DFT results

At the Boltzmann equation in r²SCAN, with Ca's mass set to 120 level, Ca$_2$ScNbO$_6$ (P2$_1$/c, #14) (temperature: 300, mass of: Ca, mass: 120.0) shows a coherence fraction κ$_C$/(κ$_P$ + κ$_C$) at 300 K from r2SCAN BTE calculations with one element's mass modified of 14.00 %, a four-phonon scattering fraction for heat-carrying modes at 300 K from the Boltzmann transport equation with r2SCAN and an altered atomic mass for one element of 10.0 %, a phonon MFP at 50% κ$_L$ accumulation at 300 K from the r2SCAN BTE with the atomic mass of one element modified of 48.1 nm, a BTE-calculated LTC along the a axis at 300 K using r2SCAN with one element assigned a different mass of 3.98 W/mK, a κ$_l$,b (300 K, BTE, r2SCAN, mass substitution on one element) of 3.84 W/mK and a lattice thermal conductivity along the c axis at 300 K (BTE, r2SCAN, one element's mass modified) of 4.32 W/mK. At the Boltzmann equation in r²SCAN+rVV10, with Zn's mass set to 24.3 level, ZnIn$_2$SnP$_4$ (I$\bar{4}$2m, #121) (temperature: 300, mass of: Zn, mass: 24.3) shows a coherence fraction κ$_C$/(κ$_P$ + κ$_C$) at 300 K from r2SCAN BTE calculations with one element's mass modified of 0.20 %, a four-phonon scattering fraction for heat-carrying modes at 300 K from the Boltzmann transport equation with r2SCAN and an altered atomic mass for one element of 20.2 %, a phonon MFP at 50% κ$_L$ accumulation at 300 K from the r2SCAN BTE with the atomic mass of one element modified of 402.4 nm, a BTE-calculated LTC along the a axis at 300 K using r2SCAN with one element assigned a different mass of 31.89 W/mK, a κ$_l$,b (300 K, BTE, r2SCAN, mass substitution on one element) of 31.89 W/mK and a lattice thermal conductivity along the c axis at 300 K (BTE, r2SCAN, one element's mass modified) of 30.71 W/mK. According to Boltzmann equation in r²SCAN, with Ge's mass set to 28.1, Zn$_2$Ge$_2$AsP$_3$ (C2, #5) (temperature: 300, mass of: Ge, mass: 28.1) has a coherence fraction κ$_C$/(κ$_P$ + κ$_C$) at 300 K from r2SCAN BTE calculations with one element's mass modified of 0.39 %, a four-phonon scattering fraction for heat-carrying modes at 300 K from the Boltzmann transport equation with r2SCAN and an altered atomic mass for one element of 5.9 %, a phonon MFP at 50% κ$_L$ accumulation at 300 K from the r2SCAN BTE with the atomic mass of one element modified of 407.4 nm, a BTE-calculated LTC along the a axis at 300 K using r2SCAN with one element assigned a different mass of 22.38 W/mK, a κ$_l$,b (300 K, BTE, r2SCAN, mass substitution on one element) of 19.50 W/mK and a lattice thermal conductivity along the c axis at 300 K (BTE, r2SCAN, one element's mass modified) of 23.93 W/mK. According to Boltzmann equation in r²SCAN, with H's mass set to 35, Ba$_2$BiH (P4/nmm, #129) (temperature: 300, mass of: H, mass: 35.0) has a coherence fraction κ$_C$/(κ$_P$ + κ$_C$) at 300 K from r2SCAN BTE calculations with one element's mass modified of 4.51 %, a four-phonon scattering fraction for heat-carrying modes at 300 K from the Boltzmann transport equation with r2SCAN and an altered atomic mass for one element of 17.9 %, a phonon MFP at 50% κ$_L$ accumulation at 300 K from the r2SCAN BTE with the atomic mass of one element modified of 12.7 nm, a BTE-calculated LTC along the a axis at 300 K using r2SCAN with one element assigned a different mass of 1.79 W/mK, a κ$_l$,b (300 K, BTE, r2SCAN, mass substitution on one element) of 1.79 W/mK and a lattice thermal conductivity along the c axis at 300 K (BTE, r2SCAN, one element's mass modified) of 1.25 W/mK. At the Boltzmann equation in r²SCAN, with Si's mass set to 72.6 level, Sn$_3$SiO$_8$ (Immm, #71) (temperature: 300, mass of: Si, mass: 72.6) shows a coherence fraction κ$_C$/(κ$_P$ + κ$_C$) at 300 K from r2SCAN BTE calculations with one element's mass modified of 2.29 %, a four-phonon scattering fraction for heat-carrying modes at 300 K from the Boltzmann transport equation with r2SCAN and an altered atomic mass for one element of 6.9 %, a phonon MFP at 50% κ$_L$ accumulation at 300 K from the r2SCAN BTE with the atomic mass of one element modified of 51.2 nm, a BTE-calculated LTC along the a axis at 300 K using r2SCAN with one element assigned a different mass of 25.52 W/mK, a κ$_l$,b (300 K, BTE, r2SCAN, mass substitution on one element) of 14.84 W/mK and a lattice thermal conductivity along the c axis at 300 K (BTE, r2SCAN, one element's mass modified) of 18.48 W/mK. At the Boltzmann equation in r²SCAN, with Ga's mass set to 190 level, hexagonal InGaO$_3$ (temperature: 300, mass of: Ga, mass: 190.0) shows a coherence fraction κ$_C$/(κ$_P$ + κ$_C$) at 300 K from r2SCAN BTE calculations with one element's mass modified of 1.32 %, a four-phonon scattering fraction for heat-carrying modes at 300 K from the Boltzmann transport equation with r2SCAN and an altered atomic mass for one element of 3.7 %, a phonon MFP at 50% κ$_L$ accumulation at 300 K from the r2SCAN BTE with the atomic mass of one element modified of 110.0 nm, a BTE-calculated LTC along the a axis at 300 K using r2SCAN with one element assigned a different mass of 22.64 W/mK, a κ$_l$,b (300 K, BTE, r2SCAN, mass substitution on one element) of 22.64 W/mK and a lattice thermal conductivity along the c axis at 300 K (BTE, r2SCAN, one element's mass modified) of 18.79 W/mK. At the Boltzmann equation in r²SCAN+rVV10, with Ge's mass set to 118.7 level, Al$_4$GeSb$_2$Te (I$\bar{4}$2m, #121) (temperature: 300, mass of: Ge, mass: 118.7) shows a coherence fraction κ$_C$/(κ$_P$ + κ$_C$) at 300 K from r2SCAN BTE calculations with one element's mass modified of 0.40 %, a four-phonon scattering fraction for heat-carrying modes at 300 K from the Boltzmann transport equation with r2SCAN and an altered atomic mass for one element of 12.7 %, a phonon MFP at 50% κ$_L$ accumulation at 300 K from the r2SCAN BTE with the atomic mass of one element modified of 273.5 nm, a BTE-calculated LTC along the a axis at 300 K using r2SCAN with one element assigned a different mass of 29.27 W/mK, a κ$_l$,b (300 K, BTE, r2SCAN, mass substitution on one element) of 29.27 W/mK and a lattice thermal conductivity along the c axis at 300 K (BTE, r2SCAN, one element's mass modified) of 27.17 W/mK. According to Boltzmann equation in r²SCAN, with Sr's mass set to 19, alpha-SrSiO3 (C2/c) (temperature: 300, mass of: Sr, mass: 19.0) has a coherence fraction κ$_C$/(κ$_P$ + κ$_C$) at 300 K from r2SCAN BTE calculations with one element's mass modified of 13.23 %, a four-phonon scattering fraction for heat-carrying modes at 300 K from the Boltzmann transport equation with r2SCAN and an altered atomic mass for one element of 5.4 %, a phonon MFP at 50% κ$_L$ accumulation at 300 K from the r2SCAN BTE with the atomic mass of one element modified of 44.8 nm, a BTE-calculated LTC along the a axis at 300 K using r2SCAN with one element assigned a different mass of 3.56 W/mK, a κ$_l$,b (300 K, BTE, r2SCAN, mass substitution on one element) of 3.53 W/mK and a lattice thermal conductivity along the c axis at 300 K (BTE, r2SCAN, one element's mass modified) of 4.52 W/mK. According to Boltzmann equation in r²SCAN, with Sn's mass set to 47.9, Ca$_2$TiSnSi$_2$O$_{10}$ (P$\bar{1}$, #2) (temperature: 300, mass of: Sn, mass: 47.9) has a coherence fraction κ$_C$/(κ$_P$ + κ$_C$) at 300 K from r2SCAN BTE calculations with one element's mass modified of 22.00 %, a four-phonon scattering fraction for heat-carrying modes at 300 K from the Boltzmann transport equation with r2SCAN and an altered atomic mass for one element of 15.0 %, a phonon MFP at 50% κ$_L$ accumulation at 300 K from the r2SCAN BTE with the atomic mass of one element modified of 3.9 nm, a BTE-calculated LTC along the a axis at 300 K using r2SCAN with one element assigned a different mass of 3.37 W/mK, a κ$_l$,b (300 K, BTE, r2SCAN, mass substitution on one element) of 3.62 W/mK and a lattice thermal conductivity along the c axis at 300 K (BTE, r2SCAN, one element's mass modified) of 2.52 W/mK. At the Boltzmann equation in r²SCAN, with Cs's mass set to 2 level, CsSbTeO6 (Imma) (temperature: 300, mass of: Cs, mass: 2.0) shows a coherence fraction κ$_C$/(κ$_P$ + κ$_C$) at 300 K from r2SCAN BTE calculations with one element's mass modified of 3.83 %, a four-phonon scattering fraction for heat-carrying modes at 300 K from the Boltzmann transport equation with r2SCAN and an altered atomic mass for one element of 8.5 %, a phonon MFP at 50% κ$_L$ accumulation at 300 K from the r2SCAN BTE with the atomic mass of one element modified of 101.6 nm, a BTE-calculated LTC along the a axis at 300 K using r2SCAN with one element assigned a different mass of 9.59 W/mK, a κ$_l$,b (300 K, BTE, r2SCAN, mass substitution on one element) of 10.31 W/mK and a lattice thermal conductivity along the c axis at 300 K (BTE, r2SCAN, one element's mass modified) of 9.42 W/mK. According to Boltzmann equation in r²SCAN+rVV10, with Si's mass set to 56, chalcopyrite CdSiAs$_2$ (I$\bar{4}$2d, #122) (temperature: 300, mass of: Si, mass: 56.0) has a coherence fraction κ$_C$/(κ$_P$ + κ$_C$) at 300 K from r2SCAN BTE calculations with one element's mass modified of 1.52 %, a four-phonon scattering fraction for heat-carrying modes at 300 K from the Boltzmann transport equation with r2SCAN and an altered atomic mass for one element of 14.3 %, a phonon MFP at 50% κ$_L$ accumulation at 300 K from the r2SCAN BTE with the atomic mass of one element modified of 209.4 nm, a BTE-calculated LTC along the a axis at 300 K using r2SCAN with one element assigned a different mass of 7.73 W/mK, a κ$_l$,b (300 K, BTE, r2SCAN, mass substitution on one element) of 7.73 W/mK and a lattice thermal conductivity along the c axis at 300 K (BTE, r2SCAN, one element's mass modified) of 7.23 W/mK. At the Boltzmann equation in r²SCAN+rVV10, with Si's mass set to 72.6 level, zinc-blende GeSi (F-43m) (temperature: 300, mass of: Si, mass: 72.6) shows a coherence fraction κ$_C$/(κ$_P$ + κ$_C$) at 300 K from r2SCAN BTE calculations with one element's mass modified of 1.00 %, a four-phonon scattering fraction for heat-carrying modes at 300 K from the Boltzmann transport equation with r2SCAN and an altered atomic mass for one element of 8.0 %, a phonon MFP at 50% κ$_L$ accumulation at 300 K from the r2SCAN BTE with the atomic mass of one element modified of 317.9 nm, a BTE-calculated LTC along the a axis at 300 K using r2SCAN with one element assigned a different mass of 79.36 W/mK, a κ$_l$,b (300 K, BTE, r2SCAN, mass substitution on one element) of 79.36 W/mK and a lattice thermal conductivity along the c axis at 300 K (BTE, r2SCAN, one element's mass modified) of 79.36 W/mK. At the Boltzmann equation in r²SCAN, with P's mass set to 74.9 level, ZnGeAsP (I2$_1$2$_1$2$_1$, #24) (temperature: 300, mass of: P, mass: 74.9) shows a coherence fraction κ$_C$/(κ$_P$ + κ$_C$) at 300 K from r2SCAN BTE calculations with one element's mass modified of 0.71 %, a four-phonon scattering fraction for heat-carrying modes at 300 K from the Boltzmann transport equation with r2SCAN and an altered atomic mass for one element of 7.3 %, a phonon MFP at 50% κ$_L$ accumulation at 300 K from the r2SCAN BTE with the atomic mass of one element modified of 215.5 nm, a BTE-calculated LTC along the a axis at 300 K using r2SCAN with one element assigned a different mass of 21.67 W/mK, a κ$_l$,b (300 K, BTE, r2SCAN, mass substitution on one element) of 22.78 W/mK and a lattice thermal conductivity along the c axis at 300 K (BTE, r2SCAN, one element's mass modified) of 23.06 W/mK. At the Boltzmann equation in r²SCAN, with Pr's mass set to 209 level, PrAsO4 (I41/amd) (temperature: 300, mass of: Pr, mass: 209.0) shows a coherence fraction κ$_C$/(κ$_P$ + κ$_C$) at 300 K from r2SCAN BTE calculations with one element's mass modified of 2.00 %, a four-phonon scattering fraction for heat-carrying modes at 300 K from the Boltzmann transport equation with r2SCAN and an altered atomic mass for one element of 6.0 %, a phonon MFP at 50% κ$_L$ accumulation at 300 K from the r2SCAN BTE with the atomic mass of one element modified of 59.7 nm, a BTE-calculated LTC along the a axis at 300 K using r2SCAN with one element assigned a different mass of 9.50 W/mK, a κ$_l$,b (300 K, BTE, r2SCAN, mass substitution on one element) of 9.50 W/mK and a lattice thermal conductivity along the c axis at 300 K (BTE, r2SCAN, one element's mass modified) of 12.49 W/mK. According to Boltzmann equation in r²SCAN, with Be's mass set to 65.4, CuBe$_2$GaTe$_4$ (I$\bar{4}$2m, #121) (temperature: 300, mass of: Be, mass: 65.4) has a coherence fraction κ$_C$/(κ$_P$ + κ$_C$) at 300 K from r2SCAN BTE calculations with one element's mass modified of 0.70 %, a four-phonon scattering fraction for heat-carrying modes at 300 K from the Boltzmann transport equation with r2SCAN and an altered atomic mass for one element of 11.1 %, a phonon MFP at 50% κ$_L$ accumulation at 300 K from the r2SCAN BTE with the atomic mass of one element modified of 112.3 nm, a BTE-calculated LTC along the a axis at 300 K using r2SCAN with one element assigned a different mass of 16.71 W/mK, a κ$_l$,b (300 K, BTE, r2SCAN, mass substitution on one element) of 16.71 W/mK and a lattice thermal conductivity along the c axis at 300 K (BTE, r2SCAN, one element's mass modified) of 14.55 W/mK. According to Boltzmann equation in r²SCAN, with Mg's mass set to 112.4, Mg$_2$SnSiP$_4$ (I$\bar{4}$, #82) (temperature: 300, mass of: Mg, mass: 112.4) has a coherence fraction κ$_C$/(κ$_P$ + κ$_C$) at 300 K from r2SCAN BTE calculations with one element's mass modified of 0.35 %, a four-phonon scattering fraction for heat-carrying modes at 300 K from the Boltzmann transport equation with r2SCAN and an altered atomic mass for one element of 7.6 %, a phonon MFP at 50% κ$_L$ accumulation at 300 K from the r2SCAN BTE with the atomic mass of one element modified of 334.6 nm, a BTE-calculated LTC along the a axis at 300 K using r2SCAN with one element assigned a different mass of 15.01 W/mK, a κ$_l$,b (300 K, BTE, r2SCAN, mass substitution on one element) of 15.01 W/mK and a lattice thermal conductivity along the c axis at 300 K (BTE, r2SCAN, one element's mass modified) of 14.59 W/mK. According to Boltzmann equation in r²SCAN, with Ru's mass set to 55.8, RuSi$_2$ (Cmce, #64) (temperature: 300, mass of: Ru, mass: 55.8) has a coherence fraction κ$_C$/(κ$_P$ + κ$_C$) at 300 K from r2SCAN BTE calculations with one element's mass modified of 2.76 %, a four-phonon scattering fraction for heat-carrying modes at 300 K from the Boltzmann transport equation with r2SCAN and an altered atomic mass for one element of 2.6 %, a phonon MFP at 50% κ$_L$ accumulation at 300 K from the r2SCAN BTE with the atomic mass of one element modified of 53.5 nm, a BTE-calculated LTC along the a axis at 300 K using r2SCAN with one element assigned a different mass of 23.40 W/mK, a κ$_l$,b (300 K, BTE, r2SCAN, mass substitution on one element) of 25.36 W/mK and a lattice thermal conductivity along the c axis at 300 K (BTE, r2SCAN, one element's mass modified) of 24.11 W/mK. At the Boltzmann equation in r²SCAN, with Sr's mass set to 40.1 level, Sr$_3$Sn$_2$O$_7$ (Cmc2$_1$, #36) (temperature: 300, mass of: Sr, mass: 40.1) shows a coherence fraction κ$_C$/(κ$_P$ + κ$_C$) at 300 K from r2SCAN BTE calculations with one element's mass modified of 26.46 %, a four-phonon scattering fraction for heat-carrying modes at 300 K from the Boltzmann transport equation with r2SCAN and an altered atomic mass for one element of 14.6 %, a phonon MFP at 50% κ$_L$ accumulation at 300 K from the r2SCAN BTE with the atomic mass of one element modified of 22.1 nm, a BTE-calculated LTC along the a axis at 300 K using r2SCAN with one element assigned a different mass of 2.36 W/mK, a κ$_l$,b (300 K, BTE, r2SCAN, mass substitution on one element) of 2.95 W/mK and a lattice thermal conductivity along the c axis at 300 K (BTE, r2SCAN, one element's mass modified) of 3.10 W/mK. According to Boltzmann equation in r²SCAN+rVV10, with Mg's mass set to 112.4, chalcopyrite MgGeAs$_2$ (temperature: 300, mass of: Mg, mass: 112.4) has a coherence fraction κ$_C$/(κ$_P$ + κ$_C$) at 300 K from r2SCAN BTE calculations with one element's mass modified of 1.04 %, a four-phonon scattering fraction for heat-carrying modes at 300 K from the Boltzmann transport equation with r2SCAN and an altered atomic mass for one element of 9.9 %, a phonon MFP at 50% κ$_L$ accumulation at 300 K from the r2SCAN BTE with the atomic mass of one element modified of 203.3 nm, a BTE-calculated LTC along the a axis at 300 K using r2SCAN with one element assigned a different mass of 9.85 W/mK, a κ$_l$,b (300 K, BTE, r2SCAN, mass substitution on one element) of 9.85 W/mK and a lattice thermal conductivity along the c axis at 300 K (BTE, r2SCAN, one element's mass modified) of 10.10 W/mK. According to Boltzmann equation in r²SCAN, with K's mass set to 133, K$_2$PbO$_3$ (P6$_3$/mcm, #193) (temperature: 300, mass of: K, mass: 133.0) has a coherence fraction κ$_C$/(κ$_P$ + κ$_C$) at 300 K from r2SCAN BTE calculations with one element's mass modified of 9.45 %, a four-phonon scattering fraction for heat-carrying modes at 300 K from the Boltzmann transport equation with r2SCAN and an altered atomic mass for one element of 11.2 %, a phonon MFP at 50% κ$_L$ accumulation at 300 K from the r2SCAN BTE with the atomic mass of one element modified of 20.9 nm, a BTE-calculated LTC along the a axis at 300 K using r2SCAN with one element assigned a different mass of 3.37 W/mK, a κ$_l$,b (300 K, BTE, r2SCAN, mass substitution on one element) of 3.37 W/mK and a lattice thermal conductivity along the c axis at 300 K (BTE, r2SCAN, one element's mass modified) of 2.21 W/mK. According to Boltzmann equation in r²SCAN, with O's mass set to 4, cubic BaSnO$_3$ (temperature: 300, grain: 20, mass of: O, mass: 4.0) has a coherence fraction κ$_C$/(κ$_P$ + κ$_C$) at 300 K from r2SCAN BTE calculations with one element's mass modified of 2.83 %, a four-phonon scattering fraction for heat-carrying modes at 300 K from the Boltzmann transport equation with r2SCAN and an altered atomic mass for one element of 8.5 %, a phonon MFP at 50% κ$_L$ accumulation at 300 K from the r2SCAN BTE with the atomic mass of one element modified of 22.5 nm, a BTE-calculated LTC along the a axis at 300 K using r2SCAN with one element assigned a different mass of 14.22 W/mK, a κ$_l$,b (300 K, BTE, r2SCAN, mass substitution on one element) of 14.22 W/mK and a lattice thermal conductivity along the c axis at 300 K (BTE, r2SCAN, one element's mass modified) of 14.22 W/mK. According to Boltzmann equation in r²SCAN, with Sn's mass set to 72.6, Cd$_2$Sn$_2$AsP$_3$ (C2, #5) (temperature: 300, mass of: Sn, mass: 72.6) has a coherence fraction κ$_C$/(κ$_P$ + κ$_C$) at 300 K from r2SCAN BTE calculations with one element's mass modified of 0.49 %, a four-phonon scattering fraction for heat-carrying modes at 300 K from the Boltzmann transport equation with r2SCAN and an altered atomic mass for one element of 13.8 %, a phonon MFP at 50% κ$_L$ accumulation at 300 K from the r2SCAN BTE with the atomic mass of one element modified of 314.1 nm, a BTE-calculated LTC along the a axis at 300 K using r2SCAN with one element assigned a different mass of 9.73 W/mK, a κ$_l$,b (300 K, BTE, r2SCAN, mass substitution on one element) of 9.11 W/mK and a lattice thermal conductivity along the c axis at 300 K (BTE, r2SCAN, one element's mass modified) of 10.05 W/mK. According to Boltzmann equation in r²SCAN, with N's mass set to 56, La(CN$_2$)Br (P2$_1$/m, #11) (temperature: 300, mass of: N, mass: 56.0) has a coherence fraction κ$_C$/(κ$_P$ + κ$_C$) at 300 K from r2SCAN BTE calculations with one element's mass modified of 4.97 %, a four-phonon scattering fraction for heat-carrying modes at 300 K from the Boltzmann transport equation with r2SCAN and an altered atomic mass for one element of 13.6 %, a phonon MFP at 50% κ$_L$ accumulation at 300 K from the r2SCAN BTE with the atomic mass of one element modified of 11.6 nm, a BTE-calculated LTC along the a axis at 300 K using r2SCAN with one element assigned a different mass of 3.62 W/mK, a κ$_l$,b (300 K, BTE, r2SCAN, mass substitution on one element) of 3.63 W/mK and a lattice thermal conductivity along the c axis at 300 K (BTE, r2SCAN, one element's mass modified) of 2.65 W/mK. At the Boltzmann equation in r²SCAN, with Ta's mass set to 92.9 level, BaTa$_8$O$_{14}$ (Pbam, #55) (temperature: 300, mass of: Ta, mass: 92.9) shows a coherence fraction κ$_C$/(κ$_P$ + κ$_C$) at 300 K from r2SCAN BTE calculations with one element's mass modified of 4.52 %, a four-phonon scattering fraction for heat-carrying modes at 300 K from the Boltzmann transport equation with r2SCAN and an altered atomic mass for one element of 2.8 %, a phonon MFP at 50% κ$_L$ accumulation at 300 K from the r2SCAN BTE with the atomic mass of one element modified of 96.0 nm, a BTE-calculated LTC along the a axis at 300 K using r2SCAN with one element assigned a different mass of 7.58 W/mK, a κ$_l$,b (300 K, BTE, r2SCAN, mass substitution on one element) of 8.87 W/mK and a lattice thermal conductivity along the c axis at 300 K (BTE, r2SCAN, one element's mass modified) of 11.18 W/mK.